DFT results

monoclinic hafnium dioxide, N-Nb pair (N_i–Nb_Hf), charge -1, spin 1/2, about C1 symmetry, nucleus: O with 3 Hf at 2.14 to 2.24 Å and 1 Nb at 2.23 Å, 2.23 Å from the atom with the most spin
functional: r²SCAN on HSE06 geometries
remark: this charge is never the stable one
quadrupole coupling eQVzz/h of ¹⁷O: -0.95 MHz
net spin on the atom (in its Voronoi cell): 0.040 electrons

Pt(CH3)(CO)2_ads on platinum (111)
functional: optB88-vdW//rev-vdW-DF2
remark: the same calculation in rev-vdW-DF2 missed its lab check; a ligand is bound by another atom than usual
formation energy (against Pt(s), CH4(g), H2O(g) and H2(g)): 2.97 eV

erbium-doped Hf0.5Zr0.5O2 in the polar Pca2_1 phase, Er on 6.25% of cation sites with compensating V_O on 1.56% of O sites, film orientation (001), biaxial strain -2%, one Hf15Zr15Er2O63 SQS, switching path: uniform, polar ↔ spacer layer swap
functional: HSE06 on r²SCAN+rVV10 geometries
remark: not checked against measurements
switching barrier: 48.6 meV per formula unit

wurtzite gallium(III) nitride in P6_3mc, No. 186, Ca-Be pair (Ca_Ga–Be_Ga), charge -1, spin 1/2, about C1 symmetry, nucleus: N with 1 Be at 1.80 Å, 2 Ga at 1.96 to 1.98 Å and 1 Ca at 2.25 Å, with the most spin
functional: HSE
net p spin on the atom (in its PAW sphere): 0.517 electrons